lanthanum dioxide carbonate (La2O2(CO3)) (Ama2, orthorhombic) by r2SCAN+rVV10 => net magnetization 0.00 μ_B/atom
tritin tetraoxide (Sn3O4) (P2_1/c, monoclinic) by Boltzmann equation in r2SCAN+rVV10 => proportion of κ_L due to wave-like phonon tunnelling at 300 K (Boltzmann equation, r2SCAN) 1.97 %, κ_ph anisotropy ratio (max/min, 300 K, r2SCAN-BTE) 4.73, lattice contribution to the thermal conductivity along the least conducting axis at 300 K, calculated by solving the BTE with the r²SCAN functional 2.78 W/(m K), average frequency-normalised phonon linewidth at 300 K (Boltzmann transport, r2SCAN) 1.16 %, isotropically averaged lattice contribution to the thermal conductivity at 300 K (vdW-corrected r2SCAN) 8.65 W/(m K)
intermetallic Hf2Ga (112) surface (I4/mcm, tetragonal) by DFT (r2SCAN) => surface energy per unit area 1.98 J/m2
AuAlTe2 (gold aluminum telluride) (I-42d, tetragonal) by G0W0 with spin-orbit coupling => computed band gap 1.20 eV
ZnGa2GeN4 (I-42m, tetragonal) by a photodiode's simulation (drift-diffusion, with HSE06's gap and carriers and r2SCAN's spectrum) => bandwidth-efficiency product 0.00 GHz
Co3Sn2S2 (cobalt tin sulfide) (R-3m, rhombohedral), (0001) surface by DFT (r2SCAN) => surface energy per unit area 0.64 J/m2
intermetallic Zr5Cd3 (102) surface (P4/mmm, tetragonal) by DFT (r2SCAN) => electron work function 3.87 eV
InSn2Te3 (indium tin telluride) (P-3m1, trigonal), (21-32) surface by r2SCAN+rVV10 => surface energy per unit area 0.40 J/m2
double perovskite calcium magnesium tungstate by r2SCAN+rVV10 => E_f -3.07 eV/atom
InAl2P3 (indium aluminum phosphide) (Cc, monoclinic) by Meep, on r2SCAN with the gap of HSE06 => polarization extinction ratio (PER) of the wire grid at 193 nm 23.6 dB, 193 nm transmittance as a wire-grid polarizer 37 %
PbIn2O5 (lead indium oxide) (Pnma, orthorhombic) by DFT (r2SCAN) => shear modulus μ 43 GPa, Young's modulus E 116 GPa
LaAl3(BO3)4 (R32, rhombohedral) by r2SCAN+U => mean atomic volume 9.3 A^3/atom